a free-standing (011) film of 8 cation layers cut from monoclinic (P21/c) Hf0.5Zr0.5O2, Hf and Zr in alternate planes, with 1 HF taken up on each face per 38 Å² cell | r2SCAN on r2SCAN+rVV10 geometries (remark: not checked against measurements) | surface energy (mean of both faces, relative to the crystal and free HF at 0 K) 0.44 J/m2 | ΔE vs. bulk m-phase (P21/c) and free HF at 0 K 128.7 meV per cation | average adsorption energy E_ads per HF molecule, referenced to the clean slab (negative if favourable) -2.880 eV